Simulation summary

reaction CoCp2(g) + 2 SiH2I2(g) → CoSi2(s) + 2/3 CpH(g) + 10/3 C2H2(g) + 5/3 H2(g) + 2 I2(g) / rev-vdW-DF2 (remark: this method missed its lab check, putting depositions too far uphill) / electronic reaction energy 7.55 eV / reaction free energy with each gas at 1 bar (200 °C) 4.17 eV / reaction free energy with each gas at 1 bar (300 °C) 3.54 eV / reaction free energy with each gas at 1 bar (400 °C) 2.90 eV